First-principles data

| Formula | System | Functional | Remark | Segregation energy from a substitutional site in bulk Si (negative if bound) (most stable site) [eV] |
|---|---|---|---|---|
| As substituting for Si at the Σ3 (112)[1-10] symmetric tilt grain boundary in diamond-cubic Si | q = +1, 1 solute atom per 1.45 nm² | HSE06 | not checked against measurements; no finite-size charge correction | -0.18 |